Calculated properties

| Compound | Space group | Case | Theory | Remark | Result |
|---|---|---|---|---|---|
| monoclinic ZrO2 | P21/c | Sr on Zr's site next to Y on Zr's site | HSE06 | the host may rearrange around Sr_Zr–Y_Zr(0); the host may rearrange around Sr_Zr(+2); the host may rearrange around Y_Zr(+1) | E_b (Fermi level at the host's own trapped hole's level, positive = bound) 0.37 eV |
| wurtzite BeO | P63mc | Li on Be's site next to a vacancy of Be | HSE06 | Li_Be–v_Be can rearrange into a lower defect | E_b (Li_Be⁻ + V_Be⁺ ⇌ (Li_Be-V_Be)⁰, positive = bound) 0.76 eV; E_b (Li_Be⁻ + V_Be⁰ ⇌ (Li_Be-V_Be)⁻, positive = bound) 0.39 eV; E_b (Li_Be⁻ + V_Be⁻ ⇌ (Li_Be-V_Be)²⁻, positive = bound) -0.22 eV; E_b (Li_Be⁻ + V_Be²⁻ ⇌ (Li_Be-V_Be)³⁻, positive = bound) -1.18 eV |
| monoclinic HfO2 | P21/c | Lu on Hf's site next to Ta on Hf's site | r²SCAN | - | E_b (Lu_Hf⁻ + Ta_Hf⁺ ⇌ (Lu_Hf-Ta_Hf)⁰, positive = bound) 0.29 eV; E_b (Lu_Hf⁻ + Ta_Hf⁰ ⇌ (Lu_Hf-Ta_Hf)⁻, positive = bound) 0.08 eV; E_b (Lu_Hf⁻ + Ta_Hf⁻ ⇌ (Lu_Hf-Ta_Hf)²⁻, positive = bound) -0.13 eV |
| diamond cubic silicon | - | complex formed by a monovacancy and P at a substitutional site | HSE06 | the host may rearrange around v_Si(-2) | E_b (P_Si⁺ + V_Si²⁻ ⇌ (P_Si-V_Si)⁻, positive = bound) 1.47 eV |